ZnMnGa4Se8 (#81) by HSE06 hybrid DFT → computed E_gap 2.62 eV
SrMgGa2Al2 (#164) by r2SCAN meta-GGA → computed E_gap 0.00 eV
RbRhS2 (#166) by HSE06 hybrid DFT → computed E_gap 2.18 eV
Sr4Y2Cu4Fe2O15 (#69) by HSE06 hybrid DFT → computed E_gap 0.73 eV
AgVO2F2 (#11) by HSE06 hybrid DFT → computed E_gap 2.56 eV
Sr3PbF8 (I4/mmm) by HSE06 hybrid DFT → computed E_gap 6.78 eV
Ag5SF5 (#12) by HSE06 hybrid DFT → computed E_gap 0.00 eV
YSn3 (#38) by r2SCAN meta-GGA → computed E_gap 0.00 eV
Tl5AsBr8 (#216) by HSE06 hybrid DFT → computed E_gap 2.56 eV
Cd2Sn2As3P (#5) by HSE06 hybrid DFT → computed E_gap 0.51 eV
Sr(PF6)2 (#115) by HSE06 hybrid DFT → computed E_gap 10.21 eV
Al5P3Se3 (Pmm2) by HSE06 hybrid DFT → computed E_gap 1.67 eV
Se (#20) by HSE06 hybrid DFT → computed E_gap 2.09 eV [measured: Se (hexagonal, P3121): band gap 1.75 eV (approximate value, optical)]
MoTe3 (#14) by HSE06 hybrid DFT → computed E_gap 0.48 eV
C16H16O7 (#43) by HSE06 hybrid DFT → computed E_gap 5.80 eV
Eu2CrSnO6 (Fm-3m) by r²SCAN+U → computed E_gap 0.00 eV
Zr5Rh (#65) by r2SCAN meta-GGA → computed E_gap 0.00 eV
C15H15N3O5Zn (#2) by r²SCAN+rVV10 → computed E_gap 3.09 eV
CsRbHfO3 (#63) by HSE06 hybrid DFT → computed E_gap 4.82 eV
AgPF6 (#225) by HSE06 hybrid DFT → computed E_gap 5.47 eV
Cr2O2(PO4)(P2O7) (#14) by r²SCAN+U → computed E_gap 0.00 eV
YZr3 (#63) by r2SCAN meta-GGA → computed E_gap 0.00 eV
K2VP2S7 (#12) by HSE06 hybrid DFT → computed E_gap 2.12 eV
KCmGeS4 (#4) by HSE06 hybrid DFT → computed E_gap 3.43 eV
CsCdInCl6 (#149) by r²SCAN+rVV10 → computed E_gap 4.30 eV
CeTiF7 (P21) by HSE06 hybrid DFT → computed E_gap 2.57 eV
Pu2Cl2F3 (#12) by HSE06 hybrid DFT → computed E_gap 1.63 eV
Mn2AuSe4 (#227) by HSE06 hybrid DFT → computed E_gap 0.00 eV
RbInNpCl6 (#102) by HSE06 hybrid DFT → computed E_gap 2.41 eV
AgTaS3 (#63) by HSE06 hybrid DFT → computed E_gap 0.39 eV
CoFeAlO4 (P41) by r²SCAN+U → computed E_gap 1.82 eV
MnCoIrAl (F-43m) by r2SCAN meta-GGA → computed E_gap 0.00 eV